When Mg2SiSe4 (Pnma) is calculated with r²SCAN+rVV10, the binding energy of a hydrogen-like donor is 83.0 meV, the orbital radius of a hydrogen-like donor is 8.7 Å and the static permittivity that screens a point charge is 9.8.

When AgAl₅S₈ (No. 216) is calculated with r2SCAN meta-GGA, the binding energy of a hydrogen-like donor is 34.6 meV, the orbital radius of a hydrogen-like donor is 19.1 Å and the static permittivity that screens a point charge is 10.8.

When Mg₂S₂SeZn (No. 36) is calculated with r2SCAN meta-GGA, the binding energy of a hydrogen-like donor is 69.3 meV, the orbital radius of a hydrogen-like donor is 14.4 Å and the static permittivity that screens a point charge is 7.2.

We ran r²SCAN+rVV10 on As₄Sr₃ (No. 43) and found that its binding energy of a hydrogen-like donor is 26.1 meV, its orbital radius of a hydrogen-like donor is 17.7 Å and its static permittivity that screens a point charge is 15.5.

We ran r²SCAN+rVV10 on chalcopyrite CuGaTe₂ and found that its binding energy of a hydrogen-like donor is 6.1 meV, its orbital radius of a hydrogen-like donor is 88.7 Å and its static permittivity that screens a point charge is 13.3.

We ran r2SCAN meta-GGA on GaAlP2 (P-4m2) and found that its binding energy of a hydrogen-like donor is 72.7 meV, its orbital radius of a hydrogen-like donor is 9.4 Å and its static permittivity that screens a point charge is 10.5.

When AuIn₅Te₈ (No. 111) is calculated with r²SCAN+rVV10, the binding energy of a hydrogen-like donor is 6.7 meV, the orbital radius of a hydrogen-like donor is 77.3 Å and the static permittivity that screens a point charge is 13.9.

We ran r2SCAN meta-GGA on α-AlLiO₂ and found that its binding energy of a hydrogen-like donor is 91.4 meV, its orbital radius of a hydrogen-like donor is 7.2 Å and its static permittivity that screens a point charge is 10.9.

When CuInMgTe₃ (No. 122) is calculated with r²SCAN+rVV10, the binding energy of a hydrogen-like donor is 14.2 meV, the orbital radius of a hydrogen-like donor is 47.3 Å and the static permittivity that screens a point charge is 10.7.

We ran r²SCAN+rVV10 on HgMg₂Se₅Zn₂ (No. 119) and found that its binding energy of a hydrogen-like donor is 20.5 meV, its orbital radius of a hydrogen-like donor is 33.7 Å and its static permittivity that screens a point charge is 10.5.

When MgP2 (Pna21) is calculated with r2SCAN meta-GGA, the binding energy of a hydrogen-like donor is 141.2 meV, the orbital radius of a hydrogen-like donor is 6.0 Å and the static permittivity that screens a point charge is 8.5.

When Mg₄Se₅Zn (No. 160) is calculated with r²SCAN+rVV10, the binding energy of a hydrogen-like donor is 59.4 meV, the orbital radius of a hydrogen-like donor is 16.8 Å and the static permittivity that screens a point charge is 7.2.

We ran r²SCAN+rVV10 on BeTe₂Zn (No. 122) and found that its binding energy of a hydrogen-like donor is 66.8 meV, its orbital radius of a hydrogen-like donor is 11.2 Å and its static permittivity that screens a point charge is 9.4.

We ran r²SCAN+rVV10 on Cd₂SSe (No. 156) and found that its binding energy of a hydrogen-like donor is 21.7 meV, its orbital radius of a hydrogen-like donor is 35.9 Å and its static permittivity that screens a point charge is 9.2.

When chalcopyrite-type GeP₂Zn is calculated with r2SCAN meta-GGA, the binding energy of a hydrogen-like donor is 37.9 meV, the orbital radius of a hydrogen-like donor is 15.4 Å and the static permittivity that screens a point charge is 12.2.

When CaLi₂Se₄Si (No. 121) is calculated with r²SCAN+rVV10, the binding energy of a hydrogen-like donor is 49.7 meV, the orbital radius of a hydrogen-like donor is 12.3 Å and the static permittivity that screens a point charge is 11.9.

We ran r2SCAN meta-GGA on Ca₃OSi (No. 62) and found that its binding energy of a hydrogen-like donor is 2.2 meV, its orbital radius of a hydrogen-like donor is 101.2 Å and its static permittivity that screens a point charge is 31.6.

We ran r²SCAN+rVV10 on Hg₂Mg₃Se₅ (No. 36) and found that its binding energy of a hydrogen-like donor is 24.4 meV, its orbital radius of a hydrogen-like donor is 28.2 Å and its static permittivity that screens a point charge is 10.5.

We ran r2SCAN meta-GGA on CdGeAsP (I212121) and found that its binding energy of a hydrogen-like donor is 3.5 meV, its orbital radius of a hydrogen-like donor is 136.9 Å and its static permittivity that screens a point charge is 14.8.

When Ba2SrIn2O6 (I4/mmm) is calculated with r2SCAN meta-GGA, the binding energy of a hydrogen-like donor is 16.8 meV, the orbital radius of a hydrogen-like donor is 20.5 Å and the static permittivity that screens a point charge is 20.7.

When AlGa₃N₄ (No. 6) is calculated with r2SCAN meta-GGA, the binding energy of a hydrogen-like donor is 37.9 meV, the orbital radius of a hydrogen-like donor is 20.2 Å and the static permittivity that screens a point charge is 9.4.

When LiN₂V (No. 33) is calculated with r2SCAN meta-GGA, the binding energy of a hydrogen-like donor is 62.1 meV, the orbital radius of a hydrogen-like donor is 5.3 Å and the static permittivity that screens a point charge is 21.3.

We ran DFT-LDA on Al₂InN₃ (No. 36) and found that its binding energy of a hydrogen-like donor is 42.5 meV, its orbital radius of a hydrogen-like donor is 17.0 Å and its static permittivity that screens a point charge is 9.9.

We ran r²SCAN+rVV10 on GaLiSe₄Sn (No. 82) and found that its binding energy of a hydrogen-like donor is 51.7 meV, its orbital radius of a hydrogen-like donor is 15.5 Å and its static permittivity that screens a point charge is 9.0.

We ran r2SCAN meta-GGA on Ge₂LiP₃ (No. 36) and found that its binding energy of a hydrogen-like donor is 52.9 meV, its orbital radius of a hydrogen-like donor is 11.3 Å and its static permittivity that screens a point charge is 11.9.

When SiTe₄Zn₂ (No. 121) is calculated with r²SCAN+rVV10, the binding energy of a hydrogen-like donor is 73.9 meV, the orbital radius of a hydrogen-like donor is 9.4 Å and the static permittivity that screens a point charge is 10.4.

We ran r2SCAN meta-GGA on Ge₃LiP₃ (No. 26) and found that its binding energy of a hydrogen-like donor is 22.8 meV, its orbital radius of a hydrogen-like donor is 21.3 Å and its static permittivity that screens a point charge is 14.7.

We ran r²SCAN+rVV10 on CaY2Te4 (P2/m) and found that its binding energy of a hydrogen-like donor is 37.7 meV, its orbital radius of a hydrogen-like donor is 12.8 Å and its static permittivity that screens a point charge is 14.3.

When Ag₂In₂S₆Si (No. 9) is calculated with r2SCAN meta-GGA, the binding energy of a hydrogen-like donor is 38.6 meV, the orbital radius of a hydrogen-like donor is 19.1 Å and the static permittivity that screens a point charge is 9.9.

When ZnGaAsS (R3m) is calculated with r2SCAN meta-GGA, the binding energy of a hydrogen-like donor is 14.9 meV, the orbital radius of a hydrogen-like donor is 44.1 Å and the static permittivity that screens a point charge is 11.0.

When Cu₂S₂Se₂SiZn (No. 5) is calculated with r2SCAN meta-GGA, the binding energy of a hydrogen-like donor is 27.5 meV, the orbital radius of a hydrogen-like donor is 26.6 Å and the static permittivity that screens a point charge is 9.8.

When CdMg₂Se₂Te (No. 36) is calculated with r²SCAN+rVV10, the binding energy of a hydrogen-like donor is 44.4 meV, the orbital radius of a hydrogen-like donor is 20.6 Å and the static permittivity that screens a point charge is 7.9.